{"compound": "Ca4MgAu", "space_group": "C2/c", "method": "r²SCAN", "luminous transmittance T_lum for a 10 nm thin film [%]": 56, "width of the hyperbolic region [eV]": 0.00, "interband ε_2 averaged over 800–2500 nm": 34}